Simulation summary

compound & symmetry & system & functional & mean outward relaxation of the nearest neighbours around the defect [angstrom] & maximum atomic displacement in the host lattice [angstrom] \\
\hline
ordered HgS$_{0.5}$Te$_{0.5}$ & P$\bar{4}$m2, No. 115 & neutral Hg on the Te site, 32-atom simulation cell, -0.5% equibiaxial strain parallel to (001) & GGA-PBE & -0.071 & 0.744 \\
Sn$_2$SiGe$_3$ & P3m1, No. 156 & neutral vacant Si site (next to 4 Sn), periodic cell with 36 atoms & GGA-PBEsol & -0.426 & 0.596 \\
rhombohedral TiBaO$_3$ & R3m, No. 160 & neutral vacant Ba site, periodic cell with 35 atoms & GGA-PBEsol & 0.041 & 0.080 \\
rutile NiF$_2$ & - & neutral vacant F site, periodic cell with 24 atoms & GGA-PBEsol & -0.027 & 0.065 \\
Cd$_3$SeTe$_2$ & I$\bar{4}$m2, No. 119 & neutral vacant Cd site (next to 4 Te), periodic cell with 30 atoms & GGA-PBEsol & -0.340 & 0.343 \\
hafnium titanium nitride HfTiN & Pmn2$_1$, No. 31 & neutral Hf on the Ti site, periodic cell with 24 atoms & GGA-PBE & 0.062 & 0.077 \\
CaZnO2 & P3m1 & neutral O vacancy (site 5 of 6), 36-atom cell & GGA-PBEsol & -0.008 & 0.069 \\
tungsten titanium carbide WTiC$_2$ & R$\bar{3}$m, No. 166 & neutral W on the Ti site, periodic cell with 28 atoms & GGA-PBE & 0.005 & 0.035 \\
MgZn3O4 & P3m1 & neutral Zn vacancy (site 4 of 6), 48-atom cell & GGA-PBEsol & 0.261 & 0.320 \\
Fe & I4/mmm, No. 139 & neutral monovacancy, periodic cell with 32 atoms & GGA-PBE & -0.018 & 0.037 \\
GaNi2Al & Fm-3m & neutral Ga vacancy, 32-atom cell & GGA-PBE & -0.017 & 0.039 \\
MoNbS$_2$Se$_2$ & P$\bar{6}$m2, No. 187 & neutral vacant Mo site, periodic cell with 24 atoms & r²SCAN+D3(BJ) & 0.004 & 0.050 \\
ordered InSb$_{0.5}$As$_{0.5}$ & P$\bar{4}$m2, No. 115 & neutral vacant As site, periodic cell with 32 atoms & GGA-PBEsol & -0.414 & 0.608 \\
zinc-blende ZnSe & F-43m & neutral Se vacancy, 32-atom cell & GGA-PBEsol & -0.176 & 0.729 \\
CuGaSSe & Cc & neutral S vacancy, under +0.75% of biaxial strain in the (001) plane ({001} on the underlying tetragonal axes), 32-atom cell & GGA-PBE & 0.116 & 0.667 \\
D019 ZrNi3 & P63/mmc & neutral Zr-on-Ni antisite, 24-atom cell & r²SCAN & 0.084 & 0.183 \\